When the etch step *In + *OH + HCl(g) + H2O(g) → *In-Cl + H2O(g) + H2O(g) (HCl turning OH into H2O, with H2O as the proton's relay) on hydroxylated bixbyite In2O3(111) with 3.4 bridging OH per nm² (simulation box with 1.78 nm² in-plane area) is calculated with RPBE//r2SCAN+rVV10 (remark: not checked against measurements; a higher saddle may lie on the way; includes a rearrangement after desorption; no saddle was found; the barrier from the intact adsorbed state is unknown), the overall barrier height (greatest energy of any state above any preceding one, desorption steps included) is 0.47 eV.